Calculated properties

TiRu (space group No. 221), niobium impurity atoms dissolved, rich limits set by the pure elements or spontaneous vacancies, ignoring other compounds; RPBE on r2SCAN geometries (remark: the same calculation in r2SCAN missed its lab check; this route is in doubt); equilibrium activation energy of diffusion by Ru vacancies, from its most stable site (Ru-rich) 8.57 eV; equilibrium activation energy of diffusion by Ru vacancies, from its most stable site (Ti-rich) 4.92 eV